First-principles data

Task: estimate the harmonic transition-state theory on RPBE//rev-vdW-DF2 result for MoF4* → MoF3* + F* on Mo(110).
Answer: base-10 logarithm of the forward reaction rate constant in s⁻¹ at 200 °C 7.0, base-10 logarithm of the forward reaction rate constant in s⁻¹ at 300 °C 8.0, base-10 logarithm of the forward reaction rate constant in s⁻¹ at 400 °C 8.7 and 300 °C reverse rate constant per site at unit coverages, log10(k/s⁻¹) 5.7

Q: What does harmonic transition-state theory on optB88-vdW//rev-vdW-DF2 give for CH3CO* → CH3C* + O* on Ru(10-15) (remark: the same calculation in rev-vdW-DF2 missed its lab check on barriers)?
A: The base-10 logarithm of the forward reaction rate constant in s⁻¹ at 200 °C is 6.8, the base-10 logarithm of the forward reaction rate constant in s⁻¹ at 300 °C is 7.8, the base-10 logarithm of the forward reaction rate constant in s⁻¹ at 400 °C is 8.6 and the 300 °C reverse rate constant per site at unit coverages, log10(k/s⁻¹) is -0.6.

Task: estimate the harmonic transition-state theory on r2SCAN+rVV10//rev-vdW-DF2 result for the reaction CH3C(CH2)OH* → CH2C(CH2)OH* + H* on Cu(111) (remark: the same calculation in rev-vdW-DF2 missed its lab check on barriers).
Answer: base-10 logarithm of the forward reaction rate constant in s⁻¹ at 200 °C 2.5, base-10 logarithm of the forward reaction rate constant in s⁻¹ at 300 °C 4.2, base-10 logarithm of the forward reaction rate constant in s⁻¹ at 400 °C 5.4, 300 °C reverse rate constant per site at unit coverages, log10(k/s⁻¹) 6.0 and log10 of the reactive uptake coefficient per gas-surface collision at T = 300 °C -5.2

Task: estimate the harmonic transition-state theory on RPBE//rev-vdW-DF2 result for the reaction SiI* → I* + Si* on Ni/Si-terminated NiSi(010) (axes b < a < c) (remark: the saddle is mainly another motion than the bond's breaking).
Answer: base-10 logarithm of the forward reaction rate constant in s⁻¹ at 200 °C 8.0, base-10 logarithm of the forward reaction rate constant in s⁻¹ at 300 °C 8.8, base-10 logarithm of the forward reaction rate constant in s⁻¹ at 400 °C 9.4 and 300 °C reverse rate constant per site at unit coverages, log10(k/s⁻¹) 9.6

Q: What does harmonic transition-state theory on rev-vdW-DF2 give for the step from cyclo[CCH2CH2CHCHCH2CH2CH]* and O* (initial state) to cyclo[CCH2CH2CHCHCHCH2CH]* and OH* (final state) on the Rh(211) facet (remark: this method missed its lab check on barriers; a lower path, on which other bonds change too, may exist)?
A: The log10 of the forward rate coefficient in s⁻¹ per surface site at 200 °C, for unit coverages of the reactants is -2.5, the log10 of the forward rate coefficient in s⁻¹ per surface site at 300 °C, for unit coverages of the reactants is 0.1, the log10 of the forward rate coefficient in s⁻¹ per surface site at 400 °C, for unit coverages of the reactants is 1.9 and the 300 °C reverse rate constant per site at unit coverages, log10(k/s⁻¹) is -3.6.

Q: What does harmonic transition-state theory on RPBE//rev-vdW-DF2 give for the elementary step cyclo[CH2CH2CH2CH2CHCH]* → cyclo[CH2CH2CH2CHCHCH]* + H* on the N/Ti-terminated TiN(100) surface (remark: the reactant is unbound in this method, so this means little)?
A: The base-10 logarithm of the forward reaction rate constant in s⁻¹ at 200 °C is -2.9, the base-10 logarithm of the forward reaction rate constant in s⁻¹ at 300 °C is -0.3 and the base-10 logarithm of the forward reaction rate constant in s⁻¹ at 400 °C is 1.5.

Task: estimate the harmonic transition-state theory on r2SCAN+rVV10//rev-vdW-DF2 result for CHCHCHC* dissociation into CHCHC* and CH* on the Al-terminated θ-CuAl2(001) surface (remark: the same calculation in rev-vdW-DF2 missed its lab check on barriers).
Answer: base-10 logarithm of the forward reaction rate constant in s⁻¹ at 200 °C -0.3, base-10 logarithm of the forward reaction rate constant in s⁻¹ at 300 °C 2.1, base-10 logarithm of the forward reaction rate constant in s⁻¹ at 400 °C 3.8 and 300 °C reverse rate constant per site at unit coverages, log10(k/s⁻¹) -0.2

Task: estimate the harmonic transition-state theory on r2SCAN+rVV10//rev-vdW-DF2 result for the elementary step NHNH* → NHN* + H* at the Hf/N-terminated (100) surface of HfN (remark: the same calculation in rev-vdW-DF2 missed its lab check on barriers; the program warned about an electronic state).
Answer: base-10 logarithm of the forward reaction rate constant in s⁻¹ at 200 °C 0.3, base-10 logarithm of the forward reaction rate constant in s⁻¹ at 300 °C 2.5, base-10 logarithm of the forward reaction rate constant in s⁻¹ at 400 °C 4.1, 300 °C reverse rate constant per site at unit coverages, log10(k/s⁻¹) 2.8 and log10 of the reactive uptake coefficient per gas-surface collision at T = 300 °C 0.0

Q: What does harmonic transition-state theory on r2SCAN+rVV10//rev-vdW-DF2 give for cleavage of bromine from surface-bound SiBrI, with SiI and Br both staying adsorbed, on Mo3Si(110) terminated by silicon (remark: the same calculation in rev-vdW-DF2 missed its lab check on barriers)?
A: The base-10 logarithm of the forward reaction rate constant in s⁻¹ at 200 °C is 8.5, the base-10 logarithm of the forward reaction rate constant in s⁻¹ at 300 °C is 9.3, the base-10 logarithm of the forward reaction rate constant in s⁻¹ at 400 °C is 9.8 and the 300 °C reverse rate constant per site at unit coverages, log10(k/s⁻¹) is 8.8.

Task: estimate the harmonic transition-state theory on rev-vdW-DF2 result for Ta(CH3)Cl* dissociation to Ta(CH3)* + Cl* over ε-TaN(10-11) with N termination (remark: this method missed its lab check on barriers).
Answer: base-10 logarithm of the forward reaction rate constant in s⁻¹ at 200 °C 7.3, base-10 logarithm of the forward reaction rate constant in s⁻¹ at 300 °C 8.4, base-10 logarithm of the forward reaction rate constant in s⁻¹ at 400 °C 9.2 and 300 °C reverse rate constant per site at unit coverages, log10(k/s⁻¹) 8.1

Task: estimate the harmonic transition-state theory on RPBE//rev-vdW-DF2 result for the reaction tmm* → CH2C(CH)CH2* + H* on Mo/N-terminated β-Mo2N(001) (tmm: trimethylenemethane) (remark: the program warned about an electronic state).
Answer: base-10 logarithm of the forward reaction rate constant in s⁻¹ at 200 °C 7.0, base-10 logarithm of the forward reaction rate constant in s⁻¹ at 300 °C 8.0, base-10 logarithm of the forward reaction rate constant in s⁻¹ at 400 °C 8.7 and 300 °C reverse rate constant per site at unit coverages, log10(k/s⁻¹) 7.2

Q: What does harmonic transition-state theory on r2SCAN+rVV10//rev-vdW-DF2 give for the reaction Ti(N(CH3)2)4* → Ti(N(CH3)2)3* + N(CH3)2* on Si-terminated C54-TiSi2(111) precovered with 17.6 Ti per nm² (1.82 nm² cell) (remark: the same calculation in rev-vdW-DF2 missed its lab check on clean surfaces' barriers; the program warned about an electronic state; the barrier may be too high, as the path starts above the reactants' lowest state; may be too fast, as any rise to the separated fragments isn't counted)?
A: The base-10 logarithm of the forward reaction rate constant in s⁻¹ at 200 °C is 9.0, the base-10 logarithm of the forward reaction rate constant in s⁻¹ at 300 °C is 9.4 and the base-10 logarithm of the forward reaction rate constant in s⁻¹ at 400 °C is 9.8.

Task: estimate the harmonic transition-state theory on optB88-vdW//rev-vdW-DF2 result for the reaction MoHCp2* → MoH(Cp)* + (Cp)* on Si-terminated tetragonal MoSi2(112) (remark: the same calculation in rev-vdW-DF2 missed its lab check on barriers).
Answer: base-10 logarithm of the forward reaction rate constant in s⁻¹ at 200 °C 2.6, base-10 logarithm of the forward reaction rate constant in s⁻¹ at 300 °C 4.4 and base-10 logarithm of the forward reaction rate constant in s⁻¹ at 400 °C 5.7

Q: What does harmonic transition-state theory on rev-vdW-DF2 give for the elementary step AlH(CH2CHCH2)* → Al(CH2CHCH2)* + H* at the Al/Co-terminated (110) surface of CoAl (remark: this method missed its lab check on barriers)?
A: The base-10 logarithm of the forward reaction rate constant in s⁻¹ at 200 °C is 13.0, the base-10 logarithm of the forward reaction rate constant in s⁻¹ at 300 °C is 13.0, the base-10 logarithm of the forward reaction rate constant in s⁻¹ at 400 °C is 13.0 and the 300 °C reverse rate constant per site at unit coverages, log10(k/s⁻¹) is 8.5.

Task: estimate the harmonic transition-state theory on r2SCAN+rVV10//rev-vdW-DF2 result for the reaction CF3C(O)CCO* → CC(CF3)O* + CO* on Ir(211) (remark: the same calculation in rev-vdW-DF2 missed its lab check on barriers).
Answer: base-10 logarithm of the forward reaction rate constant in s⁻¹ at 200 °C 6.7, base-10 logarithm of the forward reaction rate constant in s⁻¹ at 300 °C 8.0, base-10 logarithm of the forward reaction rate constant in s⁻¹ at 400 °C 8.9 and 300 °C reverse rate constant per site at unit coverages, log10(k/s⁻¹) -6.0

Task: estimate the harmonic transition-state theory on RPBE//rev-vdW-DF2 result for the SiCl* ⟶ Cl* + Si* dissociation on the Si-terminated (10-12) facet of TaSi2 (remark: DFT didn't follow the whole path).
Answer: base-10 logarithm of the forward reaction rate constant in s⁻¹ at 200 °C 3.2, base-10 logarithm of the forward reaction rate constant in s⁻¹ at 300 °C 4.8, base-10 logarithm of the forward reaction rate constant in s⁻¹ at 400 °C 5.9 and 300 °C reverse rate constant per site at unit coverages, log10(k/s⁻¹) 5.3

Q: What does harmonic transition-state theory on rev-vdW-DF2 give for the SiCl2I* → SiClI* + Cl* step on the Ni-terminated δ-Ni2Si(100) slab (axes b < a < c) (remark: this method missed its lab check on barriers; a bond is so stretched that an adsorbate may be little more than its pieces)?
A: The base-10 logarithm of the forward reaction rate constant in s⁻¹ at 200 °C is 9.5, the base-10 logarithm of the forward reaction rate constant in s⁻¹ at 300 °C is 10.1 and the base-10 logarithm of the forward reaction rate constant in s⁻¹ at 400 °C is 10.5.

Task: estimate the harmonic transition-state theory on RPBE//rev-vdW-DF2 result for the surface reaction Al(N(CH3)2)3F(ads) → Al(N(CH3)2)3(ads) + F(ads) on Al3Ta(110) with Al termination.
Answer: base-10 logarithm of the forward reaction rate constant in s⁻¹ at 200 °C 9.9, base-10 logarithm of the forward reaction rate constant in s⁻¹ at 300 °C 10.7, base-10 logarithm of the forward reaction rate constant in s⁻¹ at 400 °C 11.2 and 300 °C reverse rate constant per site at unit coverages, log10(k/s⁻¹) 6.8

Task: estimate the harmonic transition-state theory on optB88-vdW//rev-vdW-DF2 result for the C2H5* → C2H4* + H* step on the Si-terminated PtSi(011) slab (axes b < a < c) (remark: the same calculation in rev-vdW-DF2 missed its lab check on barriers).
Answer: base-10 logarithm of the forward reaction rate constant in s⁻¹ at 200 °C -2.4, base-10 logarithm of the forward reaction rate constant in s⁻¹ at 300 °C 0.3, base-10 logarithm of the forward reaction rate constant in s⁻¹ at 400 °C 2.2 and 300 °C reverse rate constant per site at unit coverages, log10(k/s⁻¹) -0.3

Task: estimate the harmonic transition-state theory on optB88-vdW//rev-vdW-DF2 result for the reaction Hacac* → acac* + H* on Ru/Si-terminated CsCl-type RuSi(110) (Hacac: acetylacetone (enol), acac: acetylacetonate) (remark: the same calculation in rev-vdW-DF2 missed its lab check on barriers).
Answer: base-10 logarithm of the forward reaction rate constant in s⁻¹ at 200 °C 9.6, base-10 logarithm of the forward reaction rate constant in s⁻¹ at 300 °C 10.5, base-10 logarithm of the forward reaction rate constant in s⁻¹ at 400 °C 11.2, 300 °C reverse rate constant per site at unit coverages, log10(k/s⁻¹) 7.4 and log10 of the reactive uptake coefficient per gas-surface collision at T = 300 °C -1.1

Q: What does harmonic transition-state theory on r2SCAN+rVV10//rev-vdW-DF2 give for the elementary step Al(CH3)F* → Al(CH3)* + F* at the Al/Rh-terminated (110) surface of RhAl (remark: the same calculation in rev-vdW-DF2 missed its lab check on barriers)?
A: The base-10 logarithm of the forward reaction rate constant in s⁻¹ at 200 °C is 3.9, the base-10 logarithm of the forward reaction rate constant in s⁻¹ at 300 °C is 5.6, the base-10 logarithm of the forward reaction rate constant in s⁻¹ at 400 °C is 6.7 and the 300 °C reverse rate constant per site at unit coverages, log10(k/s⁻¹) is 10.6.

Task: estimate the harmonic transition-state theory on rev-vdW-DF2 result for COH* → OH* + C* on W(110) (remark: this method missed its lab check on barriers).
Answer: base-10 logarithm of the forward reaction rate constant in s⁻¹ at 200 °C 5.1, base-10 logarithm of the forward reaction rate constant in s⁻¹ at 300 °C 6.4, base-10 logarithm of the forward reaction rate constant in s⁻¹ at 400 °C 7.3 and 300 °C reverse rate constant per site at unit coverages, log10(k/s⁻¹) -4.2

Q: What does harmonic transition-state theory on r2SCAN+rVV10//rev-vdW-DF2 give for CH* dissociation to C* and H* on the Co/Si termination of CoSi(100) (remark: the same calculation in rev-vdW-DF2 missed its lab check on barriers; the slab's lower magnetic state isn't used)?
A: The base-10 logarithm of the forward reaction rate constant in s⁻¹ at 200 °C is -6.4, the base-10 logarithm of the forward reaction rate constant in s⁻¹ at 300 °C is -3.0 and the base-10 logarithm of the forward reaction rate constant in s⁻¹ at 400 °C is -0.5.

Q: What does harmonic transition-state theory on optB88-vdW//rev-vdW-DF2 give for scission of surface-bound Si2 to 2 surface-bound Si atoms on the Al/Ni termination of NiAl(110) (remark: the same calculation in rev-vdW-DF2 missed its lab check on barriers; the saddle has no imaginary mode on a rigid slab)?
A: The base-10 logarithm of the forward reaction rate constant in s⁻¹ at 200 °C is 10.0, the base-10 logarithm of the forward reaction rate constant in s⁻¹ at 300 °C is 10.5, the base-10 logarithm of the forward reaction rate constant in s⁻¹ at 400 °C is 10.8 and the 300 °C reverse rate constant per site at unit coverages, log10(k/s⁻¹) is 12.7.

Q: What does harmonic transition-state theory on rev-vdW-DF2 give for the SiO* ⟶ O* + Si* dissociation on the Si-terminated (10-12) facet of NbSi2 (remark: this method missed its lab check on barriers; the surface itself rearranges)?
A: The base-10 logarithm of the forward reaction rate constant in s⁻¹ at 200 °C is 9.1, the base-10 logarithm of the forward reaction rate constant in s⁻¹ at 300 °C is 9.8, the base-10 logarithm of the forward reaction rate constant in s⁻¹ at 400 °C is 10.2, the 300 °C reverse rate constant per site at unit coverages, log10(k/s⁻¹) is 7.1 and the log10 of the reactive uptake coefficient per gas-surface collision at T = 300 °C is 0.0.

Q: What does harmonic transition-state theory on optB88-vdW//rev-vdW-DF2 give for the reaction AlH(Me-amd)* → AlH* + Me-amd* on Al/Ir-terminated IrAl(110) (Me-amd: N,N'-dimethylacetamidinate) (remark: the same calculation in rev-vdW-DF2 missed its lab check on barriers; a bond is so stretched that an adsorbate may be little more than its pieces)?
A: The base-10 logarithm of the forward reaction rate constant in s⁻¹ at 200 °C is -3.0, the base-10 logarithm of the forward reaction rate constant in s⁻¹ at 300 °C is -0.8 and the base-10 logarithm of the forward reaction rate constant in s⁻¹ at 400 °C is 0.7.

Q: What does harmonic transition-state theory on RPBE//rev-vdW-DF2 give for the reaction CoCl2* + Zn* → CoCl* + ZnCl* on Co(0001) (remark: the saddle is only one stage's, and another may be higher; DFT didn't follow the whole path; the saddle is mainly another motion than the bond's breaking)?
A: The log10 of the forward rate coefficient in s⁻¹ per surface site at 200 °C, for unit coverages of the reactants is 13.0, the log10 of the forward rate coefficient in s⁻¹ per surface site at 300 °C, for unit coverages of the reactants is 13.1, the log10 of the forward rate coefficient in s⁻¹ per surface site at 400 °C, for unit coverages of the reactants is 13.1 and the 300 °C reverse rate constant per site at unit coverages, log10(k/s⁻¹) is 9.1.

Q: What does harmonic transition-state theory on optB88-vdW//rev-vdW-DF2 give for the reaction acac* → CH3C(CH)O* + CH3CO* on Si-terminated CoSi2(111) (acac: acetylacetonate) (remark: the same calculation in rev-vdW-DF2 missed its lab check on barriers)?
A: The base-10 logarithm of the forward reaction rate constant in s⁻¹ at 200 °C is 4.3, the base-10 logarithm of the forward reaction rate constant in s⁻¹ at 300 °C is 5.5, the base-10 logarithm of the forward reaction rate constant in s⁻¹ at 400 °C is 6.4 and the 300 °C reverse rate constant per site at unit coverages, log10(k/s⁻¹) is 3.0.

Task: estimate the harmonic transition-state theory on RPBE//rev-vdW-DF2 result for the CH3CH* → CH3C* + H* step on the Si-terminated IrSi(011) slab (axes b < a < c).
Answer: base-10 logarithm of the forward reaction rate constant in s⁻¹ at 200 °C 1.3, base-10 logarithm of the forward reaction rate constant in s⁻¹ at 300 °C 3.4, base-10 logarithm of the forward reaction rate constant in s⁻¹ at 400 °C 4.9 and 300 °C reverse rate constant per site at unit coverages, log10(k/s⁻¹) 5.9

Task: estimate the harmonic transition-state theory on r2SCAN+rVV10//rev-vdW-DF2 result for cleavage of hydrogen from surface-bound CH3, with CH2 and H both staying adsorbed, on Al3Ti(110) terminated by aluminum (remark: the same calculation in rev-vdW-DF2 missed its lab check on barriers).
Answer: base-10 logarithm of the forward reaction rate constant in s⁻¹ at 200 °C 3.6, base-10 logarithm of the forward reaction rate constant in s⁻¹ at 300 °C 5.0, base-10 logarithm of the forward reaction rate constant in s⁻¹ at 400 °C 6.0 and 300 °C reverse rate constant per site at unit coverages, log10(k/s⁻¹) 6.3

Task: estimate the harmonic transition-state theory on rev-vdW-DF2 result for the reaction SiClF* → SiCl* + F* on Si/Ti-terminated Ti5Si3(0001) (remark: this method missed its lab check on barriers; the program warned about an electronic state; the barrier may be too low, as DFT didn't follow the whole path).
Answer: base-10 logarithm of the forward reaction rate constant in s⁻¹ at 200 °C 9.4, base-10 logarithm of the forward reaction rate constant in s⁻¹ at 300 °C 10.0, base-10 logarithm of the forward reaction rate constant in s⁻¹ at 400 °C 10.5 and 300 °C reverse rate constant per site at unit coverages, log10(k/s⁻¹) 3.7

Q: What does harmonic transition-state theory on r2SCAN+rVV10//rev-vdW-DF2 give for the reaction H2O* → OH* + H* on Si-terminated tetragonal WSi2(112) (remark: the same calculation in rev-vdW-DF2 missed its lab check on barriers)?
A: The base-10 logarithm of the forward reaction rate constant in s⁻¹ at 200 °C is 9.0, the base-10 logarithm of the forward reaction rate constant in s⁻¹ at 300 °C is 9.5, the base-10 logarithm of the forward reaction rate constant in s⁻¹ at 400 °C is 9.8, the 300 °C reverse rate constant per site at unit coverages, log10(k/s⁻¹) is -4.9 and the log10 of the reactive uptake coefficient per gas-surface collision at T = 300 °C is -1.0.